Task: estimate the DFT-r2SCAN result for the molecular O<sub>2</sub> interstitial defect in a-InGaZnO<sub>4</sub> (mean over sites beside voids) (remark: a learned potential made the glass; not checked against measurements, and a related check on crystals missed).
Answer: transition level ε(0/2-) measured down from the CBM 0.40 eV, transition level ε(0/1-) measured down from the CBM 0.55 eV and transition level ε(1-/2-) measured down from the CBM 0.24 eV